Simulation summary

Task: estimate the r2SCAN+rVV10 result for Ti₅S₈ in Pm.
Answer: Drude plasma energy ħΩ_p 1.57 eV, rms Fermi velocity ⟨v_F²⟩^(1/2) 1.98 ×10⁵ m/s, figure of merit ρ0λ 43.5 ×10⁻¹⁶ Ω m², lowest plasma frequency ωp 0.32 eV, largest intraband plasma frequency 1.97 eV and figure of merit ρλ along the optimal transport axis 29.5 ×10⁻¹⁶ Ω m²